DFT results

## Ni(acac)2 adsorbed on Al/Ni-terminated NiAl(110) precovered with 2.4 CH3 per nm², 1.64 nm² cell, acac: acetylacetonate
r2SCAN+rVV10//rev-vdW-DF2 results
remark: the same calculation in rev-vdW-DF2 missed its lab check on clean surfaces
surface binding energy of the adsorbate, E_b (negative if bound): -2.37 eV
ΔE_ads relative to the clean surface (positive = weaker adsorption): -0.02 eV

## Cl–Br pair (neutral atoms, isolated), zero of energy at infinitely separated atoms, lowest electronic state obtained
scalar-relativistic ωB97M-V results
remark: not checked against measurements
V(r = 1.8 Å): -0.544 eV
V(r = 2 Å): -2.156 eV

## one added water molecule (whole or as two hydroxyls) in amorphous In-Zn oxide (In:Zn = 1:5), at a site beside a void where it rests at charge 0 as two hydroxyls, with O bonded to Zn at 1.97 Å, Zn at 2.07 Å, Zn at 2.10 Å, and O bonded to Zn at 1.94 Å, Zn at 2.01 Å, In at 2.21 Å
HSE06 results
remark: a learned potential made the glass; not checked against measurements, and a related check on crystals missed; one site in one model
E(2 OH) − E(intact molecule): -1.00 eV

## reaction Rh(EtCp)* + H* → Rh* + EtCpH* on Rh(111), EtCpH: 1-ethylcyclopentadiene
harmonic transition-state theory on optB88-vdW//rev-vdW-DF2 results
remark: the same calculation in rev-vdW-DF2 missed its lab check on barriers; the saddle is only one stage's, and another may be higher; DFT didn't follow the whole path
log10 of the forward rate constant in s⁻¹ at 200 °C, per site at unit coverages: -1.8
log10 of the forward rate constant in s⁻¹ at 300 °C, per site at unit coverages: 0.8
log10 of the forward rate constant in s⁻¹ at 400 °C, per site at unit coverages: 2.7
log10 of the reverse rate coefficient in s⁻¹ per surface site at 300 °C, for unit coverages of the reacting species: 9.2